Calculated properties

Ag1 Ba1 F1 Se1 (100) [#129] (8.6 Å slab) was studied in optPBE-vdW, where its electron affinity equals 2.89 eV.
The (110) surface of ZrGeO4 [I41/amd] (7.1 Å film) was studied in hybrid DFT (HSE06), where its electron affinity equals 3.60 eV.
The (11-20) surface of BaSrCl4 [R-3m] (7.5 Å film) was studied in PBEsol+D3(BJ), where its electron affinity equals 1.51 eV.
Within MS0, PbFCl-type CeOCl (100) [#129] (4.0 Å slab) is found to have an electron affinity of 3.03 eV.